DFT results

C₁₁H₁₂N₂OS [P1̄, No. 2] by r2SCAN+rVV10 => number of electrons in occupied 2p states per C atom 2.8, barycentre of the filled part of the C 2p band referenced to the valence band edge Ev -4.89 eV, number of electrons in occupied 1s states per H atom 0.7, barycentre of the filled part of the H 1s band referenced to the valence band edge Ev -5.45 eV, number of electrons in occupied 2p states per O atom 4.6, barycentre of the filled part of the O 2p band referenced to the valence band edge Ev -3.53 eV
ZrTi₂Pd₄As₄ [Pm, No. 6] by r²SCAN => number of electrons in occupied 4d states per Zr atom 3.1, band center ε_4d − EF of occupied Zr states -2.90 eV, number of electrons in occupied 3d states per Ti atom 2.9, band center ε_3d − EF of occupied Ti states -2.23 eV, number of electrons in occupied 4d states per Pd atom 9.2, band center ε_4d − EF of occupied Pd states -3.73 eV
Ba₃PtIn₃Sn₂ [P6̄2m, No. 189] by r²SCAN => number of electrons in occupied 5p states per In atom 2.2, band center ε_5p − EF of occupied In states -2.63 eV, number of electrons in occupied 5s states per Sn atom 1.6, band center ε_5s − EF of occupied Sn states -6.77 eV, number of electrons in occupied 5p states per Sn atom 3.4, band center ε_5p − EF of occupied Sn states -1.45 eV
Rb2U2HfSe6 [C2/m] by r2SCAN+rVV10 => number of electrons in occupied 4p states per Se atom 4.7, barycentre of the filled part of the Se 4p band referenced to the valence band edge Ev -3.40 eV
BaGaSbF [P4/nmm, No. 129] by r2SCAN+rVV10 => number of electrons in occupied 5p states per Ba atom 6.0, band center ε_5p − EF of occupied Ba states -14.49 eV, number of electrons in occupied 4s states per Ga atom 1.4, band center ε_4s − EF of occupied Ga states -6.14 eV, number of electrons in occupied 4p states per Ga atom 1.9, band center ε_4p − EF of occupied Ga states -4.56 eV
FeCo₃Pt₄ [Pmma, No. 51] by r²SCAN => number of electrons in occupied 3d states per Fe atom 6.5, band center ε_3d − EF of occupied Fe states -3.64 eV, number of electrons in occupied 3d states per Co atom 7.6, band center ε_3d − EF of occupied Co states -2.77 eV, number of electrons in occupied 5d states per Pt atom 9.0, band center ε_5d − EF of occupied Pt states -3.79 eV
CdZn₂S₃ [Cc, No. 9] by r²SCAN => number of electrons in occupied 4d states per Cd atom 10, barycentre of the filled part of the Cd 4d band referenced to the valence band edge Ev -7.70 eV, number of electrons in occupied 3d states per Zn atom 10, barycentre of the filled part of the Zn 3d band referenced to the valence band edge Ev -6.05 eV, number of electrons in occupied 3p states per S atom 5.2, barycentre of the filled part of the S 3p band referenced to the valence band edge Ev -2.37 eV
ScPd₅Zn₄ [P4/mmm, No. 123] by r²SCAN => number of electrons in occupied 3d states per Sc atom 1.8, band center ε_3d − EF of occupied Sc states -2.76 eV, number of electrons in occupied 4d states per Pd atom 9.5, band center ε_4d − EF of occupied Pd states -3.43 eV, number of electrons in occupied 3d states per Zn atom 10, band center ε_3d − EF of occupied Zn states -7.50 eV
Rb2MgSnCl6 [Fm-3m] by r2SCAN+rVV10 => number of electrons in occupied 4p states per Rb atom 6.0, barycentre of the filled part of the Rb 4p band referenced to the valence band edge Ev -10.21 eV, number of electrons in occupied 5s states per Sn atom 1.9, barycentre of the filled part of the Sn 5s band referenced to the valence band edge Ev -4.33 eV, number of electrons in occupied 5p states per Sn atom 1.3, number of electrons in occupied 3p states per Cl atom 5.7
Ag2Zn3Ga3 [C2/m] by r²SCAN => number of electrons in occupied 4d states per Ag atom 9.8, band center ε_4d − EF of occupied Ag states -5.64 eV, number of electrons in occupied 3d states per Zn atom 10, band center ε_3d − EF of occupied Zn states -7.94 eV, number of electrons in occupied 4s states per Ga atom 1.4, band center ε_4s − EF of occupied Ga states -6.53 eV
UNi₄P₂ [P4₂/mnm, No. 136] by r²SCAN => number of electrons in occupied 6d states per U atom 3.2, number of electrons in occupied 5f states per U atom 2.9, band center ε_5f − EF of occupied U states -1.01 eV, number of electrons in occupied 3d states per Ni atom 8.8, band center ε_3d − EF of occupied Ni states -2.15 eV, number of electrons in occupied 3p states per P atom 3.6
Ge₂SiAs₃ [C2/m, No. 12] by r2SCAN+rVV10 => number of electrons in occupied 4p states per As atom 3.4, barycentre of the filled part of the As 4p band referenced to the valence band edge Ev -3.32 eV